| compound | space group | case | functional | remark | result |
|---|---|---|---|---|---|
| orthorhombic Ba<sub>4</sub>NiAgO<sub>8</sub> | No. 65 | - | PBEsol+DMFT | - | largest screened d-shell local moment in the paramagnetic phase 0.109 μB; largest instantaneous d-shell magnetic moment 1.207 μB; m*/m<sub>band</sub> 1.131 |
| cubic MnIrCoSn | No. 216 | - | MACE-MPA-0 (machine-learned potential) | - | Voigt–Reuss–Hill shear modulus 44.81 GPa; Hill Young's modulus E<sub>H</sub> 124.5 GPa; C11 202.0 GPa; C12 181.5 GPa; C44 105.2 GPa; ν (Hill average) 0.390 |
| monoclinic Ru<sub>2</sub>GeSi | No. 4 | (010)-plane biaxial strain: +2.4% | r²SCAN+rVV10 | - | energy difference ΔE with respect to the unstrained lattice 13.14 meV atom⁻¹; direction-averaged in-plane stress σ<sub>ip</sub> (positive for tension) 6.257 GPa |
| orthorhombic YTiPd<sub>6</sub> | No. 25 | - | SevenNet-l3i5 (machine-learned potential) | without LO-TO splitting | highest optical phonon frequency at Γ 200 cm⁻¹ |